Simulation summary

vdW-DF2 predicts that MeCHO adsorbed on bare Co(0001) (molecular adsorption, coverage 1.19 nm⁻²) has a d$_{min}$(C_ads-Co_surf) of 2.05 angstrom.
rev-vdW-DF2 predicts that CH$_3$C(CH)NCCHN on Al/Co-terminated CoAl(110) has a d$_{min}$(C–Co), adsorbate C to surface Co of 1.96 angstrom, a d$_{min}$(C–Al), adsorbate C to surface Al of 1.96 angstrom, a d$_{min}$(N–Al), adsorbate N to surface Al of 1.88 angstrom, a d$_{min}$(N–Co), adsorbate N to surface Co of 1.94 angstrom, a longest C–C bond in the adsorbed species of 1.50 angstrom and a maximum C–N bond distance in the adsorbate of 1.43 angstrom.